lanthanum platinum silver germanide (La$_2$Pt$_3$AgGe$_4$) (space group P-4m2, No. 115)
functional: DFT-PBEsol
DOS near E$_F$ (about ±0.4 eV): 0.469 states/eV per atom

zincite (ZnO), Nb$_\text{Zn}$, 1 in 18
functional: DFT-HSE06
remark: doubtful: it includes the strain energy of another functional's geometry
substitutional energy: 1.01 eV

Ti$_3$Pt$_2$PdZn$_2$Al (space group Amm2, No. 38), (010) face, 19.3 Å film
functional: DFT (LDA)
work function Φ: 4.10 eV

chromium cobalt arsenide (CrCo$_5$As) (space group P4/mmm, No. 123), neutral Co$_\text{Cr}$, 28-atom cell
functional: DFT-r2SCAN
remark: doubtful
mean radial displacement of the defect's first coordination shell (positive outward): -0.018 Å
maximum host-atom displacement: 0.032 Å

NbSi$_4$C$_5$ (space group P3m1, No. 156), Ta$_\text{Nb}$, 1 in 7
functional: DFT-HSE06
remark: doubtful: the cells may differ in a second way, such as a distortion that only some of them made, so their differences needn't come from the stated change
DOS near E$_F$ (about ±0.4 eV): 0.129 states/eV per atom

Mg$_4$La$_4$Bi$_3$SbO$_2$ (space group Amm2, No. 38)
functional: DFT-r2SCAN
calculated density: 7.013 g/cm^3
nearest-neighbor distance averaged over all atoms: 2.625 Å
a-axis lattice constant: 6.440 Å
b lattice parameter: 6.440 Å
c-axis length: 16.37 Å
average nearest-neighbor distance around Sb (CN = 9): 3.195 Å

Fe6CoPd3Ni2 (space group P4mm), Cu substituting for Pd (site 3 of 3), 16.7% Cu
functional: DFT-r2SCAN
DOS near E$_F$ (about ±0.4 eV): 0.660 states/eV per atom
spin polarization near E$_F$: -60.71 %
total spin moment m$_s$ of the cell: 44.65 μB
maximum atom-resolved spin moment: 3.185 μB

L12 TiAl$_3$ (space group Pm-3m, No. 221), Pb$_\text{Ti}$, 1 in 8
functional: DFT-r2SCAN
a-axis lattice constant: 4.004 Å
average distance from the impurity site to the 12 nearest atoms: 2.915 Å
volume change per atom: 3.696 %